Simulation summary

NpPrO2I2 [P4mm, No. 99] by r2SCAN+rVV10 → formation energy from the elements -2.8 eV atom⁻¹
NiCoYSi2 [I-4m2, No. 119] by r²SCAN → magnetization 0.21 T, DOS spin polarization at EF 13 %
ZnCu4S4 [I-42m, No. 121] by r²SCAN → 3d-projected local density of states at the Fermi level per eV per copper atom 0.54, 3d-projected local density of states at the Fermi level per eV per zinc atom 0.027, 3p-projected local density of states at the Fermi level per eV per sulfur atom 0.64
UBa2Na3S6 [C2/m, No. 12] by r2SCAN+rVV10 → shortest U–S distance 2.62 Å, shortest Na–S distance 2.84 Å, shortest Ba–S distance 3.08 Å
Zn17Gd2 [R-3m, No. 166] by r²SCAN → K0 94 GPa
InZnCuTi [Pmmm, No. 47] by r²SCAN → real part of the dielectric constant at a wavelength of 633 nm -0.06, ε2 at 633 nm 12
CrZnN2 [Pna21, No. 33] by r²SCAN → 3d-projected local density of states at the Fermi level per eV per zinc atom 0.005, 3d-projected local density of states at the Fermi level per eV per chromium atom 0.18, 2p-projected local density of states at the Fermi level per eV per nitrogen atom 0.056
AlFe2La2 [Cmmm, No. 65] by r²SCAN → average QTAIM atomic volume of La 24.1 Å3, average QTAIM atomic volume of Fe 19.9 Å3, average QTAIM atomic volume of Al 27.5 Å3